{"formula": "ScTe2", "sg": "Immm, #71", "case": "+1.5% uniaxial deformation along [010], cell otherwise fixed", "xc": "LDA", "mean density of states in a window of roughly ±0.2 eV centred on EF [states/eV per atom]": 0.355}
{"formula": "WZr2Si2", "sg": "P4/mbm, #127", "case": "+1.6% biaxial strain parallel to (001)", "xc": "rev-vdW-DF2", "mean density of states in a window of roughly ±0.2 eV centred on EF [states/eV per atom]": 0.341, "strain energy [meV atom⁻¹]": 8.910, "mean biaxial stress (tension positive) [GPa]": 5.156}
{"formula": "CrV2TiC4", "sg": "R3m, #160", "case": "+1.5% biaxial strain parallel to (0001)", "xc": "vdW-DF2", "mean density of states in a window of roughly ±0.2 eV centred on EF [states/eV per atom]": 0.619}
{"formula": "Fe4Co2SiGe", "sg": "P-4m2", "xc": "PBEsol", "mean density of states in a window of roughly ±0.2 eV centred on EF [states/eV per atom]": 0.438, "spin polarization near the Fermi level [%]": 38.14, "maximum atom-resolved spin moment [Bohr magnetons]": 2.641}